Calculated properties

SiO2/GaN(1-100) interface with a nearby nitrogen vacancy, 1.8 Å into the GaN from interface 2, at a site bonded to 4 Ga by TASK (remark: one site in one model; one charge is only metastable; not converged with the cell's size; the same calculation in HSE06 missed its lab check) → Fermi level position above the GaN VBM where the stable charge state changes between -1 and -2 4.52 eV, Fermi level position above the GaN VBM where the stable charge state changes between -2 and -3 4.13 eV
interstitial hydrogen close to the interface between Al2O3 and GaN(0001), 1.3 Å into the GaN from interface 1, the Ga face, (0001), of GaN against Al2O3, bonded to 1 N at charge +1, bonded to 1 Ga at charge -1 by TASK (remark: one site in one model; a metastable level in HSE06; the H stays a proton, with its electrons on the stack's own atoms; its depth differs with its charge; the same calculation in HSE06 missed its lab check) → Fermi level position above the GaN VBM where the stable charge state changes between 0 and -1 1.58 eV